DFT results

1. FeIn3Ti2O10 (P21): r²SCAN+U shear modulus 92 GPa, Young's modulus 238 GPa